DFT results

With r2SCAN meta-GGA, we obtain for hexagonal BiFS (P63mc, no. 186) a mean electron effective mass of 0.57 electron masses. With r2SCAN meta-GGA, we obtain for CsKPbO3 (Cmcm) a mean electron effective mass of 0.52 electron masses. With r2SCAN meta-GGA, we obtain for Zn4B6O12Se (I-43m) a mean electron effective mass of 0.49 electron masses. Calculations on rhombohedral BrGaP (R-3m, no. 166) with r2SCAN+rVV10 yield a mean electron effective mass of 0.24 electron masses. With r2SCAN meta-GGA, we obtain for orthorhombic zinc scandium chromium sulfide ZnScCrS4 (Imma, no. 74) a mean electron effective mass of 0.51 electron masses. Calculations on orthorhombic I5K2NORu (Pnma, no. 62) with r2SCAN+rVV10 yield a mean electron effective mass of 0.92 electron masses. With r2SCAN+U+rVV10, we obtain for trigonal potassium calcium chromium chloride KCaCrCl6 (P-31c, no. 163) a mean electron effective mass of 33.00 electron masses. With r2SCAN meta-GGA, we obtain for monoclinic strontium rhenium nitride SrReN3 (C2/c, no. 15) a mean electron effective mass of 2.60 electron masses. With r2SCAN+rVV10, we obtain for monoclinic cesium cadmium sulfide Cs2Cd2S3 (C2/m, no. 12) a mean electron effective mass of 0.31 electron masses. With r2SCAN+rVV10, we obtain for orthorhombic AgBaPrSSe2 (Cmcm, no. 63) a mean electron effective mass of 0.61 electron masses. Calculations on monoclinic ordered K0.5Li0.5VO3 (C2/c, no. 15) with r2SCAN meta-GGA yield a mean electron effective mass of 7.00 electron masses. With r2SCAN+rVV10, we obtain for monoclinic cesium sodium thallium iodide CsNa2TlI4 (P2/m, no. 10) a mean electron effective mass of 0.60 electron masses. With r2SCAN meta-GGA, we obtain for monoclinic SrMoO3(HAsO4)·H2O (C2/c, no. 15) a mean electron effective mass of 1.80 electron masses. With r2SCAN+U, we obtain for Mn(VO)2(PO4)2·4H2O (I4/m) a mean electron effective mass of 28.00 electron masses. Calculations on monoclinic H4Pa2Te3 (C2/m, no. 12) with r2SCAN meta-GGA yield a mean electron effective mass of 7.60 electron masses. With r2SCAN meta-GGA, we obtain for orthorhombic AuGeInSe3 (Cmcm, no. 63) a mean electron effective mass of 0.30 electron masses.